First-principles data

When the gas-phase protolysis Ni(Me-amd)2 + N2H4 → Ni(Me-amd)(NH2NH) + HMe-amd (HMe-amd: N,N'-dimethylacetamidine, Me-amd: N,N'-dimethylacetamidinate) is calculated with transition-state theory with Eckart tunneling on PW6B95-D3(BJ)//ωB97X-D3(BJ) (remark: the same calculation in ωB97M-V missed its lab check on rates; overstated, as the saddle lies below the reactants), the log10 of the bimolecular rate constant in cm³/(molecule·s) at 100 °C (high-pressure limit) is -13.4, the log10 of the bimolecular rate constant in cm³/(molecule·s) at 200 °C (high-pressure limit) is -13.1, the log10 of the bimolecular rate constant in cm³/(molecule·s) at 300 °C (high-pressure limit) is -13.3 and the log10 of the bimolecular rate constant in cm³/(molecule·s) at 400 °C (high-pressure limit) is -13.4.